DFT results

[r²SCAN+rVV10//rev-vdW-DF2] decomposition of surface-bound SiFCH3 to surface-bound CH3 and SiF on silicon-terminated NiSi2(111) (remark: the same calculation in rev-vdW-DF2 missed its lab check): activation barrier from the adsorbed reactant = 1.23 eV